We ran rev-vdW-DF2//r2SCAN+rVV10 on MoCl5 adsorbed on a full inhibitor layer of acetic acid (bound by AcOH → C2H3O2* + ½ H2; 7.4 per nm²), less one molecule per cell, on clean W(110) (in-plane cell area 1.48 nm²) (remark: not checked against measurements; the adsorbed precursor is ionized, so this holds only at about one per cell) and found that its molecular adsorption energy (negative if bound) is -1.67 eV.